We ran r2SCAN ΔSCF on r2SCAN+rVV10 geometries on a surface Zr atom (bonded to 6 O, and to O of the adsorbate; 1.2 Å below the adsorbate-free surface's top heavy atom) beside intact adsorbed Hf(MeCp)2Me(OMe) on hydroxylated m-ZrO₂(1̄11) slab with 4.5 bridge-bonded OH per nm² of surface (coverage 0.75 per nm²) (remark: its lab check passed, but had no case like this; less sure for a transition metal in a compound) and found that its Zr 3d5/2 relative binding energy (substrate line set to zero) is 0.34 eV, its initial-state term of ΔE_B(Zr 3d5/2) relative to the substrate line is 0.34 eV and its final-state contribution to the Zr 3d5/2 core-level shift relative to the substrate peak is 0.00 eV.